r2SCAN+rVV10 gives a surface Ir atom (bonded to 9 Ir, and to S of the adsorbate; 1.2 Å below the adsorbate-free surface's top heavy atom) beside adsorbed atomic S on O-covered Ir(111) (0.25 ML, fcc sites, 2×2) (coverage 0.98 × 10¹⁴ cm⁻²) an Ir-Ir bond length (min) of 2.70 Å, a maximum bond distance r_max(Ir–Ir) of 2.78 Å and a distance from surface Ir to the bonded S atom of the adsorbate of 2.28 Å.